Simulation summary

SiH2Br2 (space group C2/c), at 2 GPa; rVV10; effective mass of electrons: 0.49 mₑ
La2Ni4ZnTl3 (space group P-4m2); MACE-MPA-0 (machine-learned potential) (remark: without LO-TO splitting); highest optical phonon frequency at Γ: 222 cm^-1
BrI (space group Cmcm), -3% biaxial strain in the (001) plane; HSE06+D3; cell volume per atom: 40 Å3/atom
PbZn7O8 (space group P3m1), +1.5% biaxial strain in the (0001) plane; PET-OMAD-S (machine-learned potential); cell volume per atom: 13 Å3/atom
RbNiO6I (space group P312), at 6 GPa; PBEsol; harmonic average of the effective mass of holes over crystal directions: 3.541 mₑ
SrO2 (space group I4/mmm), at 9 GPa; LDA; harmonic average of the effective mass of holes over crystal directions: 2.206 mₑ
NbMo (space group R-3m); M11-L; DOS near EF (about ±0.2 eV): 0.846 states/eV per atom; Fermi velocity averaged over the Fermi surface: 5.808 10⁵ m/s
InFeIr2 (space group Fm-3m), on the lattice of MgFeIr2; HSE06; DOS near EF (about ±0.2 eV): 0.392 states/eV per atom; spin polarisation in the vicinity of the Fermi level: -25.24 %; largest local spin magnetic moment μ_spin: 3.550 Bohr magnetons
CaCoF5 (space group C2/m); PBEsol0; calculated band gap: 5.1 eV
CuAlTe2 (space group R3m); PBEsol; cell volume per atom: 27 Å3/atom
Mn2Ir (space group Fd-3m); r2SCAN (remark: doubtful); cell volume per atom: 12 Å3/atom
C10H18Br2N4S2Sn (space group P-1), at 1.5 GPa; SCAN0; calculated Eg (direct): 5.484 eV